Calculated properties

* trigonal magnesium sulfide (space group P3m1), +2% biaxial strain in the (0001) plane: HSE06@PBE calculated band-gap energy 4.08 eV